Computed values

Task: estimate the ωB97M-V//r²SCAN+rVV10 result for acetylacetone (enol) adsorbed on AlN(0001) with 0.75 ML NH2 + 0.25 ML NH3 on the surface Al atoms (1.00 nm² supercell) (remark: not checked against measurements; the polar slab has an unscreened field).
Answer: non-dissociative adsorption energy (negative if bound) -0.68 eV

Task: estimate the HSE06-D3(BJ)//r²SCAN+rVV10 result for MoO2Cl2 adsorbed on a full inhibitor layer of (dimethylamino)trimethylsilane (bound by SiMe3(NMe2) + H* → SiC3H9* + C2H7N; 2.7 per nm²) on native oxide of tungsten, modeled as amorphous WO3 with 4.1 OH per nm² (1.46 nm² supercell) (remark: not checked against measurements; one patch of a glass that a learned potential made).
Answer: non-dissociative adsorption energy (negative if bound) -0.56 eV

Q: What does rev-vdW-DF2//r²SCAN+rVV10 give for MoF6 adsorbed on Mo (110), bare (1.12 nm² supercell) (remark: this method missed its lab check on desorption)?
A: The non-dissociative adsorption energy (negative if bound) is -2.59 eV.

Q: What does optB88-vdW//r²SCAN+rVV10 give for (2,4-dimethylpentadienyl)(ethylcyclopentadienyl)ruthenium adsorbed on a full inhibitor layer of pyridine (bound by pyridine → pyridine*; 2.5 per nm²) on Ru (0001), bare (1.57 nm² supercell) (remark: not checked against measurements)?
A: The non-dissociative adsorption energy (negative if bound) is -0.99 eV.

Task: estimate the ωB97M-V//r²SCAN+rVV10 result for tetrakis(ethylmethylamido)hafnium adsorbed on a full inhibitor layer of trimethoxy(propyl)silane (bound by Si(nPr)(OMe)3 + H* → SiC5H13O2* + CH4O; 2.5 per nm²) on amorphous HfO2 with 6.7 OH per nm² (1.19 nm² cell) (remark: not checked against measurements; one patch of a glass that a learned potential made).
Answer: non-dissociative adsorption energy (negative if bound) -0.85 eV

Task: estimate the optB88-vdW//r²SCAN+rVV10 result for tricarbonyl(trimethylenemethane)ruthenium adsorbed on a full inhibitor layer of bis(dimethylamino)dimethylsilane (bound by SiMe2(NMe2)2 + H* → SiC4H12N* + C2H7N; 2.0 per nm²) on OH-terminated amorphous TiO2 (4.1 OH nm⁻²) (1.46 nm² supercell) (remark: not checked against measurements; one patch of a glass that a learned potential made).
Answer: non-dissociative adsorption energy (negative if bound) -0.79 eV

Task: estimate the r²SCAN+rVV10 result for MoO2Cl2 adsorbed on a full inhibitor layer of acetylacetone (enol) (bound by Hacac + OH* → C5H7O2* + H2O; 3.0 per nm²) on hydroxylated m-ZrO2(-111) slab carrying 4.5 bridging OH per nm² (1.33 nm² supercell) (remark: not checked against measurements).
Answer: non-dissociative adsorption energy (negative if bound) -0.87 eV

Q: What does rev-vdW-DF2//r²SCAN+rVV10 give for H2 adsorbed on amorphous Si3N4 with 4.3 NH2 and 4.3 NH per nm², carrying the product of N-H* + Mo(NtBu)2(NMe2)2 → N-Mo(NtBu)2(NMe2)* + HNMe2 (2.33 nm² supercell) (remark: not checked against measurements; one patch of a glass that a learned potential made; the slab has a lower form)?
A: The non-dissociative adsorption energy (negative if bound) is -0.10 eV.